compound, system, theory, remark, ²⁷Al isotropic hyperfine coupling constant [MHz], ²⁷Al dipolar hyperfine coupling b (A_∥ = a_iso + 2b) [MHz]
w-aluminium nitride, "complex of a gallium dopant on an aluminum site and a vacant nitrogen site, charge +2, spin 1/2, about Cs symmetry, nucleus: Al with 4 N at 1.87 to 1.92 Å, 6.35 Å from the atom with the most spin, mean of 2 alike", r²SCAN on HSE06 geometries, "rough, as it's sensitive to the k-mesh; the isotropic part lacks core polarization", 9.35, 0.51
theta-aluminium oxide, "complex of a hafnium dopant on an aluminum site and a vacant aluminum site, charge -1, spin 1/2, on the Al site with 4 O at a mean 1.77 Å and the Al site with 6 O at a mean 1.93 Å, about Cs symmetry, nucleus: Al with 6 O at 1.84 to 2.05 Å, 1.89 Å from the atom with the most spin, mean of 2 alike", DD-PBE0 on HSE06 geometries, the isotropic part lacks core polarization, -24.7, 1.19